HSE06 gives wurtzite GaN with O on 6.25% of the anion sites and compensating vacancies on 2.08% of the cation sites (stress-free, Ga47N45O3 cell, single domain) (remark: the same calculation in r2SCAN+rVV10 missed its lab check) a piezoelectric strain constant d33 of 2.7 pm/V, a piezoelectric strain constant d31 of -1.5 pm/V, a piezoelectric strain constant d15 of -3.2 pm/V and a clamped-film piezoelectric coefficient d33,f along c of 1.95 pm/V.

HSE06 predicts that polar orthorhombic (Pca21) Hf0.5Zr0.5O2 with Al on 6.25% of the cation sites, compensating vacancies on 1.56% of the O sites and uncompensated vacancies on 3.12% of the O sites (stress-free, one quasi-random Hf15Zr15Al2O61 cell, single domain, axis 1 the long one and 3 along the polarization as counted from fluorite) (remark: not checked against measurements; uncertain, as one strain is very soft) has a piezoelectric strain constant d33 of -2.4 pm/V, a piezoelectric strain constant d31 of -5.9 pm/V, a piezoelectric strain constant d32 of -0.6 pm/V, a piezoelectric strain constant d15 of -6.8 pm/V and a piezoelectric strain constant d24 of 10.6 pm/V.